Calculated properties

1. isolated neutral Sn–Lu diatomic system, lowest state identified, negative values mean the lutetium end is negative: scalar-relativistic r²SCAN net electric dipole at a pair distance of 1.5 Å 3.47 D, net electric dipole at a pair distance of 1.6 Å 3.30 D, net electric dipole at a pair distance of 1.8 Å 3.20 D, net electric dipole at a pair distance of 2 Å 3.72 D, net electric dipole at a pair distance of 2.2 Å 2.73 D, net electric dipole at a pair distance of 2.4 Å 3.44 D
2. complex formed between MoOCl4 and Si(OH)(OSiH3)3 in the gas phase before they react to yield MoO(OH)Cl3 and SiCl(OSiH3)3, singlet; second reactant: a molecular model of a lone silanol; surface modeled: silica: ωB97X-D3(BJ) interatomic distance R(Mo-Cl) for the bond cleaved during the reaction 2.29 angstrom, Mo-Cl MBO (bond broken on reaction) 1.04, interatomic distance R(Si-O) for the bond cleaved during the reaction 1.67 angstrom, Si-O MBO (bond broken on reaction) 1.05, r(Mo–O) for the bond made in the reaction 2.40 angstrom, molybdenum-oxygen bond order from Mayer analysis for the bond that the reaction forms 0.21
3. alpha-quartz O2Si, substitutional B impurity at the Si site adjacent to F at an interstitial site, charge -1, spin 1/2, about C1 symmetry, nucleus: O with 2 Si at 1.66 to 1.84 Å, part of the defect and with the most spin: PBEsol on HSE06 geometries (remark: the sign means little, as η is near 1) ¹⁷O quadrupolar coupling constant C_Q -7.19 MHz
4. freestanding HfO2 membrane with (100) faces and 6 cation layers, derived from the polar oIII polymorph (Pca2_1), polarization along c, NH3 adsorbed on both sides, 1 per side per 25 Å² surface cell: r²SCAN+rVV10 (remark: not checked against measurements; sensitive to the arrangement of H) cation layer 1 effective coordination number (layers numbered from the higher-vacuum-level side) 6.2, cation layer 2 effective coordination number (layers numbered from the higher-vacuum-level side) 6.6, cation layer 3 effective coordination number (layers numbered from the higher-vacuum-level side) 6.7, cation layer 4 effective coordination number (layers numbered from the higher-vacuum-level side) 6.7, cation layer 5 effective coordination number (layers numbered from the higher-vacuum-level side) 6.3, cation layer 6 effective coordination number (layers numbered from the higher-vacuum-level side) 5.3
5. p-OSG (SiCOH) with 2 CH3 per 3 Si (cell composition Si27C18O45H54), reaction Si-O + NH3 → Si-NH2 + H-O of one molecule with one Si-O bond, one bond chosen for a low TS, 1.64 Å long, coordination 3 O + 1 C at the attacked Si and 2 Si at the leaving O, angle at that O 128°: rev-vdW-DF2 on r²SCAN+rVV10 geometries (remark: the same calculation in r2SCAN+rVV10 missed its lab check on reaction energies; the glass is a bond-switching model) reaction energy relative to the gas-phase molecule and the pristine glass (negative = exothermic) 0.11 eV
6. the reaction Al(iPr-amd)* → Al* + iPr-amd* on Al-terminated θ-CuAl2(001), iPr-amd: N,N'-diisopropylacetamidinate: optB88-vdW//rev-vdW-DF2 (remark: this method puts whole depositions too far uphill) energy of reaction with all species adsorbed separately -0.37 eV
7. non-crystalline InGaZnO4, Ga atom (bonded to 4 O at 1.80 to 1.91 Å), sample 8, generated by quenching, no defect introduced: LAK on r²SCAN geometries (remark: such values missed their lab check; a learned potential made the glass; the sign means little, as η is near 1) gallium-71 quadrupolar coupling C_Q -16.3 MHz
8. second transition state for Sn–O bond cleavage by aqueous F⁻ in the SnO2 cluster model Sn(OH)3-OSn(OH)3, 2 further explicit waters, etchant at 1 mol/L, a path on which the metal first binds the new group; at this point: Sn-O breaks: ωB97M-V/SMD//B3LYP-D4 Wiberg bond index of the Sn–O bond to the leaving group 0.04, IAO charge on the central Sn atom 1.99 e, intrinsic atomic orbital (IAO) charge of the departing oxygen -0.92 e
9. amorphous In-Ga-Zn-O (In:Ga:Zn = 3:1:2), O atom (bonded to 1 In and 2 Zn; to 1 In and 3 Zn without the defect; 1.45 Å from the defect) at interstitial H (charge +1; as a hydroxyl; nearest metals Zn at 2.3 Å, Zn at 2.4 Å, In at 2.6 Å, In at 2.6 Å and In at 2.8 Å): r²SCAN (remark: such values missed their lab check; a learned potential made the glass) nuclear quadrupole coupling constant C_Q of ¹⁷O 3.09 MHz, asymmetry parameter of the nuclear quadrupole interaction 0.12
10. CH3C(CH3)O* → CH3CCH3* + O* on N/Ti-terminated TiN(100): optB88-vdW//rev-vdW-DF2 (remark: the same calculation in rev-vdW-DF2 missed its lab check) E_TS − E_IS, with the adsorbed reactant as initial state 0.73 eV, transition-state energy relative to the gas-phase reactant -0.41 eV
11. MoB-type BW: rev-vdW-DF2 maximum phonon frequency without LO-TO splitting 656 1/cm, phonon zero-point energy 0.066 eV/atom, S_vib at 298 K per mole of formula units 41.1 J/(mol K)
12. Cu (111), bare, reaction Hf(NMe2)4 → Hf(NMe2)3* + NMe2* (Hf(NMe2)4 = tetrakis(dimethylamido)hafnium) at a full inhibitor layer of hexafluoroacetylacetone (enol) (bound by Hhfac → C5HO2F6* + ½ H2; 2.7 per nm²), less one molecule per cell,, in-plane cell area 1.48 nm², pressure of the gas 10 Pa: transition-state theory on rev-vdW-DF2//r²SCAN+rVV10 (remark: not checked against measurements; the inhibitors move aside, over an unknown barrier; with estimated vibrations) log10 of the rate constant from the adsorbed state in s⁻¹ at 250 °C -8.4